1. amorphous HfO2 with 6.7 OH per nm², carrying the product of O-H* + RuCp2 → O-Ru(C5H5)* + CpH, H2 adsorbed, 1.19 nm² cell: ωB97M-V//r2SCAN+rVV10 (remark: not checked against measurements; one patch of a glass that a learned potential made; the reference surface relaxed to a lower form) molecular adsorption energy (negative if bound) -0.26 eV
2. gas-phase dissociation InMe2(CH2Ph) → InMe2 + CH2Ph: ωB97M-V//ωB97X-D3(BJ) (remark: not checked against measurements) D_0 2.27 eV
3. a-InGaZnO₄ obtained at a quenching rate of 3 K ps⁻¹, O atom (bonded to 1 In and 2 Ga; 2.63 Å from the defect) at interstitial H (charge -1; as H on metal; nearest metals Zn at 1.6 Å, Zn at 1.7 Å, Ga at 2.7 Å, In at 2.9 Å and In at 3.3 Å): DFT-r2SCAN (remark: not checked against measurements; a learned potential made the glass; usually not the lowest form at this charge; without the cell's charged background, about 0.2 eV higher per unit of positive charge; with the core hole its sign may differ) O 1s binding energy shift in the initial-state approximation, relative to the O mean in the pristine film -0.34 eV, initial-state O 1s core-level shift (CLS) from the same atom's binding energy in the pristine structure -0.11 eV
4. amorphous InGa₃Zn₂O₈ capped with amorphous Al₂O₃, model's 6 O atoms bonded to two Al and one Ga in the amorphous Al2O3 in a stack: PBEsol on HSE06 geometries (remark: atoms' shifts narrowly missed their lab check; one small model of the interface; includes this model's interface dipole) mean initial-state O 1s BE shift vs. the mean line inside the a-InGa₃Zn₂O₈ -0.43 eV, lowest initial-state shift ΔEB of the O 1s level relative to its mean in the interior of the amorphous InGa₃Zn₂O₈ -0.99 eV, highest O 1s core-level BE shift excluding final-state effects, referenced to the mean line inside the amorphous InGa₃Zn₂O₈ 0.10 eV
5. amorphous InGaZnO_x (In/Ga/Zn molar ratio 1/3/2), Ga atom (neighbours O at 1.78, 1.80 and 1.86 Å; nearest metal Ga at 2.97 Å; 1.76 Å from the defect) at an O vacancy (charge +1; the missing O was bonded to 1 In and 3 Ga; nearest metals Ga at 1.6 Å, Ga at 1.8 Å, Ga at 2.3 Å, In at 2.4 Å and Ga at 3.2 Å): HSE06 on r2SCAN geometries (remark: a learned potential made the glass; this form is never the stable one in HSE06) integrated s spin density within the atom's PAW sphere 0.033 electrons, on-site p spin magnetisation within the PAW radius 0.068 electrons, d-orbital spin population in the atom's PAW sphere 0.019 electrons
6. bare Ru(0001) surface, reaction MoCp2H2 → MoH(C5H5)2* + H* (MoCp2H2 = bis(cyclopentadienyl)dihydridomolybdenum), 1.01 nm² supercell: r2SCAN+rVV10 (remark: a structure isn't fully relaxed) q_Bader of the reacting Ru atom at the transition state -0.06 e, q_Bader of the reacting Mo atom at the transition state 1.31 e, q_Bader of the reacting H atom at the transition state -0.22 e
7. single gas-phase pair of neutral Rh and Re atoms, spin-polarized (unrestricted), lowest state found: scalar-relativistic r2SCAN ⟨S²⟩ value at R = 1.5 Å 2.01, ⟨S²⟩ value at R = 1.6 Å 2.01, ⟨S²⟩ value at R = 1.8 Å 6.04, ⟨S²⟩ value at R = 2 Å 6.27, ⟨S²⟩ value at R = 2.2 Å 6.46
8. α-cristobalite SiO₂(101) with 4.9 single Si-OH groups per nm², reaction O-MoCl4* + HCOOH → O-MoCl3(O2CH)* + HCl (co-reactant's ligand exchange; following O-H* + MoCl5 → O-MoCl4* + HCl; the grafted Mo is bonded to one O of the surface), 1.63 nm² surface cell: transition-state theory on r2SCAN+rVV10 (remark: this method missed its lab check on barriers; a lower path may exist) log10 of the reaction rate per free site in s⁻¹ from the gas at 1 Torr and 100 °C 2.3, log10 of the reaction rate per free site in s⁻¹ from the gas at 1 Torr and 200 °C 2.1, log10 of the reaction rate per free site in s⁻¹ from the gas at 1 Torr and 300 °C 2.0, log10 of the reaction rate per free site in s⁻¹ from the gas at 1 Torr and 400 °C 1.9, log10(k/s⁻¹) from the adsorbed state at 100 °C 2.8, log10(k/s⁻¹) from the adsorbed state at 200 °C 5.0
9. bare W(110), ordered monolayer of the phosphonic acid C12H27O3P (R-PO(OH)2 → RPO3* + H2, R = dodecyl), 4.72 molecules per nm², 1 per cell: rev-vdW-DF2 (remark: not checked against measurements) energy change per molecule on reaction of the gas with the uncoated surface (negative if energy is released) -4.35 eV, areal reaction energy ΔE/A (uncoated surface and gas as reference, ΔE < 0 favorable) -20.5 eV/nm², work function of the unfunctionalized surface 5.07 eV
10. amorphous Ga-Zn-O with Ga:Zn = 1:1, Ga atom (neighbours O at 1.81, 1.81, 1.84 and 1.92 Å; nearest metal Zn at 2.90 Å; 3.27 Å from the defect) at an O vacancy (charge +1; the missing O was bonded to 1 Ga and 2 Zn; nearest metals Ga at 1.6 Å, Zn at 1.6 Å, Zn at 2.5 Å, Ga at 3.3 Å and Ga at 3.3 Å): DFT-r2SCAN (remark: a learned potential made the glass; this form is never the stable one in HSE06) integrated s spin density within the atom's PAW sphere 0.002 electrons, on-site p spin magnetisation within the PAW radius 0.002 electrons, d-orbital spin population in the atom's PAW sphere 0.002 electrons
11. amorphous In-Zn-O with In:Zn = 5:1, O atom (bonded to 4 In; to 3 In without the defect; 2.56 Å from the defect) at an O vacancy holding two H (charge 0; as two H on metals; the missing O was bonded to 3 In; nearest metals In at 2.0 Å, In at 2.1 Å, In at 2.3 Å, In at 2.8 Å and In at 3.3 Å): DFT-r2SCAN (remark: not checked against measurements; a learned potential made the glass; with the core hole its sign may differ) O 1s binding energy shift in the initial-state approximation, relative to the O mean in the pristine film -0.14 eV, initial-state O 1s core-level shift (CLS) from the same atom's binding energy in the pristine structure -0.15 eV
12. cubic In₂O₃, pair made of a N-for-O substitution and an Al-for-In substitution, ground-state structure at each charge state q: DFT-HSE06 (remark: the supercell may bias an open shell's anisotropy; not checked against measurements) P_min (q = +2, EF at VBM), lowest principal value of the elastic dipole tensor Pij (P > 0 for expansion) -7.6 eV, intermediate principal value of the elastic dipole tensor (positive = expansive) for charge state +2, Fermi level at the VBM -3.1 eV, highest elastic dipole principal value for the defect with charge +2, Fermi level at the top of the valence band (expansion positive) 5.3 eV